First-principles data

formula, symmetry, system, method, remark, result
Hf3S5Te, P31m, "sheet, 4 layers", HSE12, doubtful, IP 6.44 eV
MoVS4, No. 8, "sheet, 2L", r2SCAN+D3(BJ), -, density of states within about 0.2 eV of the Fermi energy 0.474 states/eV per atom
MgCd3Zn2O6, No. 146, "Ca_Mg center, substituted fraction x = 1/4", r2SCAN+D4, -, calculated width of the largest electronic gap close to E_F 0.830 eV; calculated energy separation between the highest filled and lowest empty states 0.830 eV
TiPt3Se8, No. 164, "neutral F_i center, 36-atom host supercell, chemical potentials taken from the elemental phases", rVV10, -, formation enthalpy -2.25 eV
Fe2Pd8Ag, No. 12, -, GGA-PBEsol, -, net spin moment 0.79 μB/atom
ZrMo2Se4Te2, No. 8, "sheet, 1 layer thick", rVV10, doubtful, electron work function 5.03 eV
cubic ZnSe, -, "P_Zn center, substituted fraction x = 1/16", r2SCAN+rVV10, -, net magnetic moment of the simulation cell (spin only) 0.998 μB; maximum site-projected spin moment 0.427 μB
Na2SrThTe4, No. 10, "S_Te center (next to 3 Na, 1 Sr and 2 Th), substituted fraction x = 1/16", LC-ωPBE, -, calculated width of the largest electronic gap close to E_F 6.320 eV; calculated energy separation between the highest filled and lowest empty states 6.320 eV
Cr3CN, No. 63, -, GGA-PBEsol, -, θ_D^el 737.1 K
ZrCuSi, Pnma, "(001) surface, 14.4 Å film", GGA-PBEsol, -, density of states within about 0.2 eV of the Fermi energy 0.664 states/eV per atom
TiSn4Se10, No. 164, -, PET-OMAD-S+D3(BJ) (machine-learned potential), -, ΔH_f -0.49 eV per atom
fergusonite YVO4, -, "Ta_Y center, substituted fraction x = 1/4", GGA-PBEsol, doubtful: it relaxed to a cell whose proportions differ from the given one's by over 8%, energy of substitution 3.79 eV
La2RhPtP2, P-6m2, -, r2SCAN+D3(BJ), -, ΔH_f -1.49 eV per atom
TaSn2SSe5, No. 8, "sheet, 2L", rVV10, -, electron work function 5.46 eV
Au4CuGa (010), No. 65, 5.4 Å thick layer, vdW-DF-C09, doubtful: it includes the strain energy of another functional's geometry, surface energy σ 1.43 J m-2
PdTl2Br5Cl, No. 107, -, r²SCAN, doubtful, harmonic mean of the directional hole effective masses 1.115 m_e